Formula  Symmetry  Case  Theory  Formation energy per atom [eV/atom]  experimental value
AlSbO₄ (aluminium antimonate)  Cmmm, orthorhombic  -  r2SCAN+rVV10  -2.4  -
alpha-MgCl2  R-3m  -  r2SCAN  -2.2  formation enthalpy -642 kJ/mol (CdCl2 type)
Rh₃Se₈  R-3, rhombohedral  -  r2SCAN  -0.5  -
KPt₃  Pm-3m, cubic  non-spin-polarized  r2SCAN+rVV10  0.4  -
AuSe  C2/m  -  r2SCAN+D4  -0.1  formation enthalpy -0.0412 eV/atom (α, 298 K)
LuIrBi  F-43m, cubic  -  r2SCAN+rVV10  -0.7  -
PbGd₂I₂  P-3m1, trigonal  -  r2SCAN+rVV10  -1.2  -
CdZn25OS25  R3  -  r2SCAN  -1.0  -
KNaTiO3  C2/c  -  r2SCAN  -2.7  -
CsAs₄O₆I  P6/mmm, hexagonal  -  HSE06+D3  -1.3  -
WC-type ZrSe  -  -  r2SCAN  -1.6  -
MgSO₄ (anhydrous magnesium sulfate)  Cmcm, orthorhombic  -  r2SCAN  -2.1  formation enthalpy -1284.9 kJ/mol (298 K)